crystal & case & method & remark & result \\
\hline
reaction Mo(CH2CHCH2)Cp(CO)2* + O* → MoCp(CO)2* + CH2CH(CH2)O* on Mo(110) precovered with 9.1 O per nm² & surface cell area 1.75 nm² & harmonic transition-state theory on rev-vdW-DF2 & this method missed its lab check on clean surfaces' barriers; the barrier may be too high, as the path starts above the reactants' lowest state; the layer rearranges into a higher form than its reference, and a lower one may exist; the barrier may be too low, as DFT didn't follow the whole path; DFT didn't follow the whole path; may be too fast, as any rise to the separated fragments isn't counted & log10 of the forward rate coefficient in s⁻¹ per surface site at 200 °C, for unit coverages of the reactants -9.1; log10 of the forward rate coefficient in s⁻¹ per surface site at 300 °C, for unit coverages of the reactants -5.3; log10 of the forward rate coefficient in s⁻¹ per surface site at 400 °C, for unit coverages of the reactants -2.7 \\
the reaction RhH(PF3)4* → Rh(PF3)4* + H* on Rh(111) precovered with 7.6 H per nm² & 1.57 nm² cell & harmonic transition-state theory on optB88-vdW//rev-vdW-DF2 & the same calculation in rev-vdW-DF2 missed its lab check on clean surfaces' barriers; may be too fast, as any rise to the separated fragments isn't counted & log10(k1/s⁻¹), forward step, T = 200 °C 11.4; log10(k1/s⁻¹), forward step, T = 300 °C 11.7; log10(k1/s⁻¹), forward step, T = 400 °C 11.9; log10(reaction probability per collision from the gas) at 300 °C, site blocking by the layer ignored 0.0 \\